DFT results

1. silicon (Si) (space group #227), interstitial sodium atom at the Frank partial dislocation bounding an extrinsic stacking fault, Burgers vector 1/3⟨111⟩, line along ⟨110⟩, fault plane (111), core structure: 5/7 ring, with every atom fourfold, one defect per 15.4 Å of line: HSE06 on r2SCAN geometries (remark: the same calculation in r2SCAN missed its lab check) E$_{b}$ to the dislocation (E$_{b}$ > 0 attractive), E$_{F}$ − E$_{VBM}$ = 0.19 eV 1.09 eV, E$_{b}$ to the dislocation (E$_{b}$ > 0 attractive), E$_{F}$ − E$_{VBM}$ = 0.8 eV 1.09 eV